RhIr2Mg3 (space group P4/mmm) | MACE-MPA-0 (machine-learned potential) | E_f: -0.34 eV per atom